crystal & symmetry & theory & bulk modulus B [GPa] \\
\hline
ordered BeSe$_{0.5}$Te$_{0.5}$ & I-42d, No. 122 & r2SCAN & 69 \\
In5N4Sb & I-4 & PET-OMat-S (machine-learned potential) & 89 \\
Pb$_{3}$Sn$_{3}$S$_{2}$Se$_{4}$ & P-3m1, No. 164 & PBEsol & 57 \\
SnPtGe & F-43m, No. 216 & AM05 & 117 \\